Simulation summary

| formula | space group | system | experimental value | functional | remark | result |
|---|---|---|---|---|---|---|
| ordered Mg0.2Cd0.6Zn0.2Te | R3m | - | - | DFT (PBEsol) | without LO-TO splitting | highest Γ-point phonon frequency 268 cm^-1 |
| LaScP2 | R-3m | - | - | WC | - | N(E) within ~0.2 eV of E_F 0.146 states/eV per atom |
| Hf3VS4Se4 | Pm | - | - | PBEsol+DMFT | - | largest long-lived d-shell local moment in the paramagnetic state 1.134 μ_B; largest instantaneous d-shell magnetic moment 2.000 μ_B |
| In2NbPO8 | Amm2 | - | - | DFT (r2SCAN) | - | volume per atom 13.4 Å³ per atom |
| L12 TaIr3 | Pm-3m | (3 1 1) surface, 3.5 Å thin film | - | DFT (r2SCAN) | - | N(E) within ~0.2 eV of E_F 1.242 states/eV per atom |
| BaRu2O6 | Pbam | (1 0 0) surface, 6.0 Å thin film | - | PBEsol+DMFT | - | largest long-lived d-shell local moment in the paramagnetic state 0.495 μ_B; largest instantaneous d-shell magnetic moment 1.725 μ_B; ratio of the quasiparticle effective mass to the band mass 1.434 |
| HC2N3 | Cmc21 | (110) surface, 7.7 Å film | - | DFT (PBEsol) | - | valence band maximum below the vacuum level 6.60 eV |
| hexagonal-diamond germanium | P63/mmc | - | Ge (diamond, Fd-3m): refractive index = 4 (300 K) | MGGAC | - | absorption edge at α = 10 μm⁻¹ 2.486 eV; 589 nm reflectivity 36.20 %; optical constant n at 589 nm 4.016; extinction coefficient k at 589 nm 0.134; optical constant n at 193 nm 1.188; extinction coefficient k at 193 nm 2.925 |
| ordered In0.875Ga0.125Se | P3m1 | neutral In vacancy (site 7 of 7), 48-atom host supercell | - | r2SCAN+D3(BJ) | doubtful | net magnetic moment of the simulation cell (spin only) 0.333 μ_B; largest on-site spin moment 0.023 μ_B |
| LiCa2Y3S6 | C2/m | - | - | PET-OMat-S (machine-learned potential) | - | bulk modulus B 65 GPa |
| V13Pd3 | Amm2 | - | - | HISS | - | N(E) within ~0.4 eV of E_F 0.688 states/eV per atom |
| ordered In0.375Ga0.625Se0.625S0.375 | P3m1 | As substitutional on Se (site 5 of 5), 1-in-15 replacement | - | PBEsol+D3(BJ) | doubtful: it includes the strain energy of another functional's geometry | substitution energy 1.80 eV |
| ZrGe3O8 | P2 | - | - | hybrid DFT (HSE06) | - | mean separation ⟨d⟩ between germanium and its 6 closest neighbors 1.909 Å; mean separation ⟨d⟩ between zirconium and its 6 closest neighbors 2.086 Å |
| Ag2SnSbTe4 | P2/m | Mn substitutional on Sb, 1-in-4 replacement | - | DFT (PBEsol) | - | substitution energy 0.50 eV |
| AgAlS2 (silver aluminum sulfide) | Pna21 | (1 0 0) surface, 16.4 Å thin film | - | DFT (PBEsol) | - | valence band maximum below the vacuum level 5.99 eV |
| Ga7P2As2Sb3 | Cm | neutral Ga-on-As antisite (site 1 of 2), 42-atom cell, from the pure elements | - | DFT (PBEsol) | doubtful | formation energy 1.56 eV |
| In3Ga2Te5 | C2/m | - | - | DFT-LDA | doubtful: it includes the strain energy of another functional's geometry | formation energy from the elements -0.24 eV per atom |
| WZ aluminum arsenide | - | - | AlAs (F-43m): shear modulus = 42.4 GPa, Young's modulus = 116 GPa | hybrid DFT (HSE06) | - | direction-averaged hole mass m_h (harmonic mean) 0.318 m_0; VRH shear modulus G 43.06 GPa; Hill Young's modulus E_H 108.6 GPa; elastic tensor component C11 138.8 GPa; elastic tensor component C12 50.89 GPa; elastic tensor component C13 36.06 GPa |
| La6InSn2 | P-62m | (10-10) surface, 7.5 Å thin film | - | hybrid DFT (HSE06) | - | calculated energy band gap 0.00 eV |
| Ga2MnWO8 | Cmmm | (0 1 0) surface, 10.0 Å thin film | - | r2SCAN+rVV10 | - | magnetic moment 0.25 μB/atom |
| B2 LaAg | - | - | - | r2SCAN+SOC | - | N(E) within ~0.4 eV of E_F 0.980 states/eV per atom |
| SiO2 | Pmma | F substituting for O (site 2 of 4), 1 in 24 | - | r2SCAN+D4 | doubtful: the cell's symmetry or starting geometry may have kept it from a lower structure | largest on-site spin moment 0.139 μ_B |
| Ba3In2WO9 | P-3m1 | neutral In-on-Ba antisite defect (site 2 of 2), 45-atom host supercell | - | DFT-LDA | - | calculated energy of the lowest unoccupied state relative to the highest occupied state 0.364 eV |
| Ge2Bi2STe4 | R3m | neutral Ge vacancy (next to 3 Te), 36-atom host supercell | - | mBEEF | - | calculated largest gap near E_F 0.588 eV; calculated energy of the lowest unoccupied state relative to the highest occupied state 0.000 eV |